When an isolated 0.49 nm thick (0001) slab of Ta₂N (#164) (3 atomic planes, both surfaces ending in Ta 1.26 Å above the adjacent N plane as cut) is calculated with RPBE on rescaled r2SCAN geometries (remark: not checked against measurements), the energy per atom relative to the bulk crystal at 0 K is 0.977 eV per atom and the excess energy per unit nominal surface area at 0 K is 2.82 J/m2.